Computed values

r2SCAN+rVV10 run on amorphous SiOCN with 11% H (modelled as Si40O40N18C10H14), one H2 molecule, at one cell's bottleneck, in a ring of 7 Si, 2 N and 5 O atoms, centred 1.76 Å from the nearest atom of the undisturbed glass, closest contact H to O 2.10 Å, at the transition state (remark: the glass is a bond-switching model) finished: Bader charge of the molecule = 0.00 e, bond length in the molecule = 0.732 Å, largest displacement of an atom of the glass = 1.22 Å, strain energy of the glass = 0.35 eV
r2SCAN+rVV10 run on normal-density SiO2 continuous random network generated by bond switching, one CH4 molecule, at the saddle point of the hop through one cell's limiting aperture, a ring window of 7 Si and 7 O atoms, centered 2.29 Å from the closest atom of the undeformed glass, nearest contact H–O 2.18 Å (remark: the glass is a bond-switching model) finished: Bader charge of the molecule = 0.01 e, longest bond length in the molecule = 1.090 Å, largest displacement of an atom of the glass = 0.41 Å, strain energy of the glass = 0.46 eV
r2SCAN+rVV10 run on amorphous Ta2O5, one H2O molecule, at one cell's bottleneck, in a ring of 6 Ta and 6 O atoms, centred 0.98 Å from the nearest atom of the undisturbed glass, closest contact H to O 1.75 Å, at the transition state (remark: a learned potential made the glass; bonds of the glass change; for the intact gas, which may also react with the glass; a lower path may be missing; the top is approximate, as no saddle converged) finished: Bader charge of the molecule = 0.04 e, longest bond length in the molecule = 0.985 Å, largest displacement of an atom of the glass = 1.47 Å, strain energy of the glass = 1.62 eV
r2SCAN+rVV10 run on amorphous Si28B6P4O75 (BPSG, 3 B : 2 P : 14 Si), one CO2 molecule, saddle point at one cell's bottleneck, ring of 8 Si + 1 B + 2 P + 11 O, center 1.85 Å from the closest atom of the pristine glass, closest contact d(C–O) = 2.52 Å (remark: the glass is a bond-switching model) finished: Bader charge of the molecule = -0.03 e, longest bond length in the molecule = 1.168 Å, largest displacement of an atom of the glass = 0.69 Å, strain energy of the glass = 0.32 eV
r2SCAN+rVV10 run on methyl-terminated OSG (SiCOH) with Me/Si ≈ 0.33 (Si30C10O55H30 cell), one H2O molecule, at the saddle point of the hop through one cell's limiting aperture, a ring window of 10 Si and 10 O atoms, centered 2.58 Å from the closest atom of the undeformed glass, nearest contact H–O 1.86 Å (remark: the glass is a bond-switching model) finished: Bader charge of the molecule = -0.03 e, longest bond length in the molecule = 0.965 Å, largest displacement of an atom of the glass = 0.37 Å, strain energy of the glass = 0.12 eV
r2SCAN+rVV10 run on 7 at.% F-doped silica glass (SiOF) modeled as Si36F8O68, one HCl molecule, static structure, most stable location in one simulation box, center-to-nearest-atom distance in undisturbed glass: 3.12 Å, shortest contact: H···F 2.01 Å (remark: the glass is a bond-switching model) finished: Bader charge of the molecule = 0.02 e, bond length in the molecule = 1.286 Å, largest displacement of an atom of the glass = 0.09 Å, strain energy of the glass = 0.03 eV
r2SCAN+rVV10 run on hydrogenated amorphous silicon carbonitride (SiCN:H) with 39% H (modelled as Si36N22C28H54), one CH4 molecule, at one cell's lowest site, centred 2.88 Å from the nearest atom of the undisturbed glass, closest contact H to H 2.37 Å, at rest (remark: the glass is a bond-switching model) finished: Bader charge of the molecule = -0.02 e, longest bond length in the molecule = 1.095 Å, largest displacement of an atom of the glass = 0.05 Å, strain energy of the glass = 0.00 eV
r2SCAN+rVV10 run on hydrogenated amorphous silicon, with 10% H (modelled as H12Si108), one N2 molecule, at one cell's lowest site, centred 2.35 Å from the nearest atom of the undisturbed glass, closest contact N to H 2.35 Å, at rest (remark: a learned potential made the glass; for the intact gas, which may also react with the glass) finished: Bader charge of the molecule = -0.08 e, bond length in the molecule = 1.115 Å, largest displacement of an atom of the glass = 0.16 Å, strain energy of the glass = 0.07 eV
r2SCAN+rVV10 run on amorphous silicon oxycarbide with 9% C and no H (modelled as Si42C10O64), one CH4 molecule, at one cell's bottleneck, in a ring of 8 Si, 2 C and 6 O atoms, centred 1.42 Å from the nearest atom of the undisturbed glass, closest contact H to O 2.03 Å, at the transition state (remark: the glass is a bond-switching model) finished: Bader charge of the molecule = 0.01 e, longest bond length in the molecule = 1.087 Å, largest displacement of an atom of the glass = 1.15 Å, strain energy of the glass = 2.64 eV
r2SCAN+rVV10 run on porous OSG low-k dielectric (SiCOH) with Si:CH3 = 3:2 (represented by Si27C18O45H54), one N2 molecule, transition-state structure in one cell's limiting constriction, whose centre lies 2.7 Å from the nearest atom of the undistorted network, shortest contact 2.87 Å from guest N to host H (remark: the glass is a bond-switching model; the top is approximate, as no saddle converged) finished: Bader charge of the molecule = -0.01 e, bond length in the molecule = 1.112 Å, largest displacement of an atom of the glass = 0.16 Å, strain energy of the glass = 0.00 eV
r2SCAN+rVV10 run on amorphous SiO_x (x = 1.75) in a supercell of composition Si40O70, one H2 molecule, at the saddle point of the hop through one cell's limiting aperture, a ring window of 7 Si and 6 O atoms, centered 2.45 Å from the closest atom of the undeformed glass, nearest contact H–O 2.58 Å (remark: the glass is a bond-switching model) finished: Bader charge of the molecule = 0.01 e, bond length in the molecule = 0.740 Å, largest displacement of an atom of the glass = 0.12 Å, strain energy of the glass = 0.03 eV
r2SCAN+rVV10 run on hydrogenated amorphous silicon carbonitride (a-SiCN:H, 21 at.% H, Si46N32C26H28 cell), one H2 molecule, at rest in the deepest energy well of a single cell, centered 2.15 Å from the closest atom of the undisturbed matrix, with a closest H–H contact of 2.15 Å (remark: the glass is a bond-switching model; for the intact gas, which may also react with the glass) finished: Bader charge of the molecule = -0.01 e, bond length in the molecule = 0.749 Å, largest displacement of an atom of the glass = 0.06 Å, strain energy of the glass = 0.00 eV
r2SCAN+rVV10 run on amorphous Si4O5N2, one H2 molecule, at one cell's lowest site, centred 2.83 Å from the nearest atom of the undisturbed glass, closest contact H to O 2.67 Å, at rest (remark: a learned potential made the glass) finished: Bader charge of the molecule = 0.01 e, bond length in the molecule = 0.747 Å, largest displacement of an atom of the glass = 0.04 Å, strain energy of the glass = 0.00 eV
r2SCAN+rVV10 run on amorphous BN with sp² bonding, one N2 molecule, at one cell's bottleneck, in a ring of 8 B and 8 N atoms, centred 2.1 Å from the nearest atom of the undisturbed glass, closest contact N to B 1.97 Å, at the transition state (remark: the glass is a bond-switching model; for the intact gas, which may also react with the glass) finished: Bader charge of the molecule = -0.15 e, bond length in the molecule = 1.121 Å, largest displacement of an atom of the glass = 0.34 Å, strain energy of the glass = 0.60 eV
r2SCAN+rVV10 run on amorphous SiO2 with one OH group to six Si (modelled as Si36O75H6), one HF molecule, at one cell's bottleneck, in a ring of 9 Si and 9 O atoms, centred 2.63 Å from the nearest atom of the undisturbed glass, closest contact H to O 1.72 Å, at the transition state (remark: the glass is a bond-switching model; a lower path may be missing) finished: Bader charge of the molecule = -0.03 e, bond length in the molecule = 0.946 Å, largest displacement of an atom of the glass = 0.89 Å, strain energy of the glass = 0.09 eV
r2SCAN+rVV10 run on a-SiBCN containing 8 at.% H (Si28B24N54C8H10 cell), one N2 molecule, static structure, most stable location in one simulation box, center-to-nearest-atom distance in undisturbed glass: 3.14 Å, shortest contact: N···H 2.78 Å (remark: the glass is a bond-switching model; for the intact gas, which may also react with the glass) finished: Bader charge of the molecule = -0.03 e, bond length in the molecule = 1.113 Å, largest displacement of an atom of the glass = 0.02 Å, strain energy of the glass = 0.00 eV
r2SCAN+rVV10 run on Si2N2O with an amorphous structure, one triplet O2 molecule, at rest in the deepest energy well of a single cell, centered 2.31 Å from the closest atom of the undisturbed matrix, with a closest O–O contact of 2.48 Å (remark: a learned potential made the glass; the search can miss sites where the gas takes an electron or reacts) finished: Bader charge of the molecule = -0.09 e, share of the free molecule's spin that stays on it = 0.96, bond length in the molecule = 1.226 Å, largest displacement of an atom of the glass = 0.19 Å, strain energy of the glass = 0.17 eV
r2SCAN+rVV10 run on phosphosilicate glass with one P to eight Si (modelled as Si32P4O74), one triplet O2 molecule, at one cell's lowest site, centred 3.27 Å from the nearest atom of the undisturbed glass, closest contact O to O 3.20 Å, at rest (remark: the glass is a bond-switching model; the search can miss sites where the gas takes an electron or reacts) finished: Bader charge of the molecule = -0.01 e, share of the free molecule's spin that stays on it = 1, bond length in the molecule = 1.225 Å, largest displacement of an atom of the glass = 0.01 Å, strain energy of the glass = 0.00 eV
r2SCAN+rVV10 run on hybrid organosilica glass (SiCOH) with CH2 substituted for one in four bridging oxygens (simulation cell Si32C16O48H32), one CH4 molecule, at rest in the deepest energy well of a single cell, centered 2.5 Å from the closest atom of the undisturbed matrix, with a closest H–H contact of 2.32 Å (remark: the glass is a bond-switching model) finished: Bader charge of the molecule = -0.01 e, longest bond length in the molecule = 1.092 Å, largest displacement of an atom of the glass = 0.08 Å, strain energy of the glass = 0.00 eV
r2SCAN+rVV10 run on amorphous SiOₓ with x = 1.5 (modelled as Si44O66), one H2 molecule, at one cell's bottleneck, in a ring of 10 Si and 9 O atoms, centred 2.51 Å from the nearest atom of the undisturbed glass, closest contact H to O 2.22 Å, at the transition state (remark: the glass is a bond-switching model) finished: Bader charge of the molecule = 0.00 e, bond length in the molecule = 0.743 Å, largest displacement of an atom of the glass = 0.10 Å, strain energy of the glass = 0.02 eV
r2SCAN+rVV10 run on hydrogenated amorphous carbon (a-C:H) with 36% H (modelled as C96H54), one NO molecule, at one cell's lowest site, centred 2.84 Å from the nearest atom of the undisturbed glass, closest contact N to H 2.58 Å, at rest (remark: the glass is a bond-switching model; the search can miss sites where the gas takes an electron or reacts) finished: Bader charge of the molecule = -0.06 e, share of the free molecule's spin that stays on it = 1, bond length in the molecule = 1.171 Å, largest displacement of an atom of the glass = 0.04 Å, strain energy of the glass = 0.00 eV
r2SCAN+rVV10 run on TiO2 with an amorphous structure, one H2O molecule, at the saddle point of the hop through one cell's limiting aperture, a ring window of 5 Ti and 5 O atoms, centered 1.4 Å from the closest atom of the undeformed glass, nearest contact H–O 1.41 Å (remark: a learned potential made the glass; bonds of the glass change; for the intact gas, which may also react with the glass) finished: Bader charge of the molecule = 0.03 e, longest bond length in the molecule = 1.040 Å, largest displacement of an atom of the glass = 1.03 Å, strain energy of the glass = 2.03 eV
r2SCAN+rVV10 run on amorphous Al2SiO5, one H2 molecule, at one cell's bottleneck, in a ring of 3 Al, 3 Si and 6 O atoms, centred 1.74 Å from the nearest atom of the undisturbed glass, closest contact H to O 2.06 Å, at the transition state (remark: a learned potential made the glass) finished: Bader charge of the molecule = -0.01 e, bond length in the molecule = 0.742 Å, largest displacement of an atom of the glass = 0.66 Å, strain energy of the glass = 0.35 eV
r2SCAN+rVV10 run on Si3N4 with an amorphous structure, one H2 molecule, transition-state structure in one cell's limiting constriction, whose centre lies 1.76 Å from the nearest atom of the undistorted network, shortest contact 1.89 Å from guest H to host N (remark: a learned potential made the glass; for the intact gas, which may also react with the glass; the gas reacts beyond the saddle) finished: Bader charge of the molecule = -0.09 e, bond length in the molecule = 0.745 Å, largest displacement of an atom of the glass = 0.30 Å, strain energy of the glass = 0.44 eV